DFT results

Q: What does r²SCAN give for an O vacancy adjacent to Hf-site Sr in monoclinic HfO2 in P21/c (remark: the host may rearrange around Sr_Hf–v_O(+2); a lower state of Sr_Hf–v_O(+2) may be missing)?
A: The (2+/0) thermodynamic transition level above the valence band edge is -0.03 eV.

Q: What does r2SCAN+rVV10 with HSE06 band edges give for Se-site F in BaGa2Se4 in Cccm (8l site at (0.24, 0.91, 0))?
A: The (+/0) thermodynamic transition level above the valence band edge is 1.91 eV, the donor ionization energy (+/0) is 0.90 eV, the acceptor ionization energy (0/-) is 2.01 eV and the (0/-) thermodynamic transition level below the conduction band edge is 0.80 eV.

Q: What does r2SCAN with HSE06 band edges give for Si on N's site in K3P6N11 in P4132 (site 12d at 0.12 0.2 0.45)?
A: The (2+/+) thermodynamic transition level above the valence band edge is 0.27 eV, the (2+/+) thermodynamic transition level below the conduction band edge is 5.12 eV, the (+/0) thermodynamic transition level above the valence band edge is 1.07 eV, the donor ionization energy (+/0) is 4.32 eV, the acceptor ionization energy (0/-) is 2.81 eV and the (0/-) thermodynamic transition level below the conduction band edge is 2.59 eV.

Task: estimate the HSE result for H in an interstitial position in BaSi6ON8 in Imm2.
Answer: (+/-) thermodynamic transition level above the valence band edge 3.14 eV and (+/-) thermodynamic transition level below the conduction band edge 2.49 eV